With r2SCAN+rVV10, we obtain for interstitial O at the coincidence interface of B20 CoSi(001) with two sheets of graphene (most stable interstitial site, one solute atom per 0.77 nm², matched at 4:15 surface cells, rotated by 15°, graphene strained by 0.8% and -3%) (remark: not checked against measurements; an idealized interface, with no sites tried inside the graphene; may not be fully relaxed; the host has moments that may be an artifact; the interface was relaxed in a higher electronic state) a segregation energy relative to an interstitial site in bulk CoSi (negative = favourable) of -3.77 eV. With RPBE, we obtain for interstitial C at the coincidence interface of B20 CoSi(001) with bcc Ta(110) (one solute atom per 1.15 nm², matched at 6:15 surface cells, rotated by 1°, Ta strained by 2.7% and -3.2%) (remark: not checked against measurements; an idealized interface, with no sites tried inside the Ta; the interface was relaxed in a higher electronic state) a most negative segregation energy from an interstitial site in bulk CoSi (negative if segregation is favoured) of -4.80 eV. Calculations on interstitial F at the coincidence interface of B20 CoSi(001) with Ta-terminated WC-type TaN(0001) (one solute atom per 1.54 nm², matched at 8:21 surface cells, rotated by 0°, TaN strained by -0.5% and -1.5%) with r2SCAN meta-GGA (remark: not checked against measurements; an idealized interface, with no sites tried inside the TaN; may not be fully relaxed; the host has moments that may be an artifact; the interface was relaxed in a higher electronic state) yield a most negative segregation energy from an interstitial site in bulk CoSi (negative if segregation is favoured) of -4.18 eV. With r2SCAN meta-GGA, we obtain for interstitial O at the coincidence interface of B20 CoSi(001) with TiN(001) (one solute atom per 0.77 nm², matched at 4:9 surface cells, rotated by 0°, TiN strained by -2.4% and -2.4%) (remark: not checked against measurements; an idealized interface, with no sites tried inside the TiN; may not be fully relaxed; the host has moments that may be an artifact; the interface was relaxed in a higher electronic state) a most negative segregation energy from an interstitial site in bulk CoSi (negative if segregation is favoured) of -3.49 eV.